In4NPAs2 in R3m, [1-100] axis strained uniaxially by -1% by r2SCAN (remark: without LO-TO splitting) => maximum zone-center phonon frequency (no LO-TO splitting) 504 cm⁻¹
ordered Ge0.5Si0.5O2 in Cmmm, ε_biax = +2% in the (001) plane by r2SCANh => computed minimum direct band gap 4.715 eV